Simulation summary

When LiSnSb2 (No. 166) is calculated with DFT-r2SCAN, the width of the photon-energy range with indefinite permittivity is 0.13 eV, the chroma √(a*² + b*²) is 4, the perceptual lightness L* is 82, the CIELAB red–green component is -3, the CIE b* is 2 and the minimum principal-axis plasma energy ħω_p,min is 2.98 eV.

We ran DFT-r2SCAN on SrPt2 (No. 227) and found that its width of the photon-energy range with indefinite permittivity is 0.00 eV, its chroma √(a*² + b*²) is 12, its perceptual lightness L* is 82, its CIELAB red–green component is -3, its CIE b* is 11 and its minimum principal-axis plasma energy ħω_p,min is 4.47 eV.

When Sc2ZrS4 (No. 123) is calculated with DFT-r2SCAN, the width of the photon-energy range with indefinite permittivity is 0.00 eV, the chroma √(a*² + b*²) is 8, the perceptual lightness L* is 52, the CIELAB red–green component is -1, the CIE b* is -8 and the minimum principal-axis plasma energy ħω_p,min is 4.85 eV.

We ran r2SCAN+D4 on NiAs-type ZrTe (No. 194) and found that its width of the photon-energy range with indefinite permittivity is 0.00 eV, its chroma √(a*² + b*²) is 3, its perceptual lightness L* is 76, its CIELAB red–green component is 0.00, its CIE b* is 3 and its minimum principal-axis plasma energy ħω_p,min is 2.75 eV.

When ZrNbP (Pnma) is calculated with DFT-r2SCAN, the width of the photon-energy range with indefinite permittivity is 0.00 eV, the chroma √(a*² + b*²) is 4, the perceptual lightness L* is 79, the CIELAB red–green component is -1, the CIE b* is 3 and the minimum principal-axis plasma energy ħω_p,min is 3.00 eV.

We ran DFT-r2SCAN on YPd (Pm-3m) and found that its width of the photon-energy range with indefinite permittivity is 0.00 eV, its chroma √(a*² + b*²) is 18, its perceptual lightness L* is 76, its CIELAB red–green component is 5, its CIE b* is 17 and its minimum principal-axis plasma energy ħω_p,min is 6.53 eV.

When CaPd2Zn2 (I4/mmm) is calculated with DFT-r2SCAN, the width of the photon-energy range with indefinite permittivity is 0.00 eV, the chroma √(a*² + b*²) is 12, the perceptual lightness L* is 85, the CIELAB red–green component is 3, the CIE b* is 12 and the minimum principal-axis plasma energy ħω_p,min is 4.36 eV.

When Sr4In2N (No. 141) is calculated with r2SCAN+rVV10, the width of the photon-energy range with indefinite permittivity is 0.11 eV, the chroma √(a*² + b*²) is 5, the perceptual lightness L* is 74, the CIELAB red–green component is 5, the CIE b* is -2 and the minimum principal-axis plasma energy ħω_p,min is 1.14 eV.

When Ca2Au2Pb (No. 127) is calculated with DFT-r2SCAN, the width of the photon-energy range with indefinite permittivity is 0.00 eV, the chroma √(a*² + b*²) is 6, the perceptual lightness L* is 82, the CIELAB red–green component is 5, the CIE b* is 4 and the minimum principal-axis plasma energy ħω_p,min is 4.69 eV.

When SrCa2Rh (No. 63) is calculated with DFT-r2SCAN, the width of the photon-energy range with indefinite permittivity is 0.00 eV, the chroma √(a*² + b*²) is 4, the perceptual lightness L* is 78, the CIELAB red–green component is 2, the CIE b* is 3 and the minimum principal-axis plasma energy ħω_p,min is 2.82 eV.

We ran DFT-r2SCAN on Nb5Se4 (No. 87) and found that its width of the photon-energy range with indefinite permittivity is 0.00 eV, its chroma √(a*² + b*²) is 2, its perceptual lightness L* is 76, its CIELAB red–green component is 1, its CIE b* is 2 and its minimum principal-axis plasma energy ħω_p,min is 2.77 eV.

We ran DFT-r2SCAN on LiPbSb (No. 131) and found that its width of the photon-energy range with indefinite permittivity is 0.00 eV, its chroma √(a*² + b*²) is 0.00, its perceptual lightness L* is 95, its CIELAB red–green component is 0.00, its CIE b* is 0.00 and its solar absorption efficiency of a flat surface is 15 %.

We ran DFT-r2SCAN on Mg8PdHg (No. 123) and found that its width of the photon-energy range with indefinite permittivity is 0.00 eV, its chroma √(a*² + b*²) is 1, its perceptual lightness L* is 94, its CIELAB red–green component is -1, its CIE b* is 0.00 and its minimum principal-axis plasma energy ħω_p,min is 5.98 eV.

We ran r2SCAN+rVV10 on MgRhH (No. 123) and found that its width of the photon-energy range with indefinite permittivity is 0.00 eV, its chroma √(a*² + b*²) is 5, its perceptual lightness L* is 80, its CIELAB red–green component is -2, its CIE b* is 5 and its minimum principal-axis plasma energy ħω_p,min is 3.88 eV.

When Na5CaRh2Ge2 (No. 99) is calculated with DFT-r2SCAN, the width of the photon-energy range with indefinite permittivity is 0.00 eV, the chroma √(a*² + b*²) is 6, the perceptual lightness L* is 78, the CIELAB red–green component is -2, the CIE b* is 6 and the minimum principal-axis plasma energy ħω_p,min is 2.95 eV.

When costibite (CoSbS) is calculated with DFT-r2SCAN, the width of the photon-energy range with indefinite permittivity is 0.00 eV, the chroma √(a*² + b*²) is 2, the perceptual lightness L* is 75, the CIELAB red–green component is 0.00, the CIE b* is 2 and the solar absorption efficiency of a flat surface is 53 %.

When TiPd7 (No. 225) is calculated with DFT-r2SCAN, the width of the photon-energy range with indefinite permittivity is 0.00 eV, the chroma √(a*² + b*²) is 4, the perceptual lightness L* is 82, the CIELAB red–green component is 4, the CIE b* is 0.00 and the minimum principal-axis plasma energy ħω_p,min is 4.37 eV.

When In2SbTe (No. 123) is calculated with r2SCAN+rVV10, the width of the photon-energy range with indefinite permittivity is 0.00 eV, the chroma √(a*² + b*²) is 3, the perceptual lightness L* is 83, the CIELAB red–green component is -3, the CIE b* is -1 and the minimum principal-axis plasma energy ħω_p,min is 5.85 eV.

We ran DFT-r2SCAN on CaMgHg2 (Fm-3m) and found that its width of the photon-energy range with indefinite permittivity is 0.00 eV, its chroma √(a*² + b*²) is 11, its perceptual lightness L* is 93, its CIELAB red–green component is -2, its CIE b* is 10 and its minimum principal-axis plasma energy ħω_p,min is 7.18 eV.

When SrCdBi2 (No. 139) is calculated with DFT-r2SCAN, the width of the photon-energy range with indefinite permittivity is 1.02 eV, the chroma √(a*² + b*²) is 11, the perceptual lightness L* is 73, the CIELAB red–green component is -2, the CIE b* is -10 and the minimum principal-axis plasma energy ħω_p,min is 0.74 eV.

We ran DFT-r2SCAN on Pt3Ga5Si (No. 156) and found that its width of the photon-energy range with indefinite permittivity is 0.00 eV, its chroma √(a*² + b*²) is 29, its perceptual lightness L* is 84, its CIELAB red–green component is 4, its CIE b* is 29 and its minimum principal-axis plasma energy ħω_p,min is 5.81 eV.

When B2 AuCd (No. 221) is calculated with DFT-r2SCAN, the width of the photon-energy range with indefinite permittivity is 0.00 eV, the chroma √(a*² + b*²) is 4, the perceptual lightness L* is 92, the CIELAB red–green component is -3, the CIE b* is -2 and the minimum principal-axis plasma energy ħω_p,min is 9.14 eV.

We ran DFT-r2SCAN on CsCl-type TiRu and found that its width of the photon-energy range with indefinite permittivity is 0.00 eV, its chroma √(a*² + b*²) is 3, its perceptual lightness L* is 82, its CIELAB red–green component is 0.00, its CIE b* is -3 and its minimum principal-axis plasma energy ħω_p,min is 4.73 eV.

We ran r2SCAN+rVV10 on Ca4O3 (R-3m) and found that its width of the photon-energy range with indefinite permittivity is 0.00 eV, its chroma √(a*² + b*²) is 13, its perceptual lightness L* is 36, its CIELAB red–green component is 13, its CIE b* is -1 and its solar absorption efficiency of a flat surface is 75 %.